Computed values

DFT (r2SCAN) predicts that Ta2Fe5AlB2 in #127 has an average net Bader charge per Ta atom of 1.35 e, an average net Bader charge per Fe atom of -0.63 e, an average net Bader charge per Al atom of 1.89 e and an average net Bader charge per B atom of -0.74 e.